Calculated properties

Calculations on wurtzite AlN co-doped with Ca (8.33% of cation sites) and Si (8.33% of cation sites) (film orientation (0001), -1% biaxial strain, single quasi-random Al40Ca4Si4N48 supercell, mono-domain) with PBEsol (remark: not checked against measurements) yield a stiffness tensor element c11 of 346 GPa, a stiffness tensor element c12 of 140 GPa, a stiffness tensor element c13 of 111 GPa, a stiffness tensor element c33 of 331 GPa and a stiffness tensor element c44 of 91 GPa.
Calculations on Cd-doped wurtzite ZnS with Cd on 25% of cation sites (fully relaxed Zn36Cd12S48 supercell, one special quasi-random structure) with LDA (remark: not checked against measurements) yield an ε⊥^S (static, E ⊥ c) of 8.79, an ε∥(0) for E ∥ c at fixed strain of 9.31, an ε∞ (E ⊥ c) of 6.18 and an optical dielectric constant along the c-axis of 6.30.
Calculations on the reaction [C2H5O]* + MoCl5 → Cl* + [C2H5O]MoCl4 at a full inhibitor layer of ethanol (bound by EtOH + OH* → C2H5O* + H2O; 3.4 per nm²) on amorphous MoO3 surface bearing 4.1 OH groups per square nanometer, a model of the native oxide on Mo metal (1.46 nm² supercell) with HSE06-D3(BJ)//r2SCAN+rVV10 (remark: not checked against measurements; from a constrained structure, not a true saddle; one patch of a glass that a learned potential made; the products lie above the transition state) yield a TS energy relative to separated reactants of -0.82 eV.
With r2SCAN ΔSCF on r2SCAN+rVV10 geometries, we obtain for a C atom (in C3H9HfO3; bonded to 3 H and O; C-O 1.40 Å; one of 2 alike) of reacted Hf(OMe)4 (split into C3H9HfO3 (on O and Si) and CH3O (on Si)) on amorphous SiO2 after drying, with 1.4 free OH/nm² and exposed, strained Si centers (adsorbate coverage of 0.69 per nm²) (remark: its lab check passed, but had no case like this; one small patch, and a learned potential made the glass; the surface is metastable, as it has a lower form; other products may be lower) a BE(C 1s) relative to E_vac of the surface prior to adsorption (single-line experimental calibration) of 291.67 eV.